First-principles data

1. neodymium scandate (NdScO3) [P63cm, No. 185]: HSE06, on the structure from r2SCAN ion-clamped dielectric constant from the HSE06 hybrid functional 3.82